At the PET-OMat-S (machine-learned potential) level, Fe substituting for Ni (next to 4 Co, 4 Ir and 4 Ni) in MoIrCo3Ni3 (P-4m2) (1 in 12) shows a substitution energy of -0.25 eV.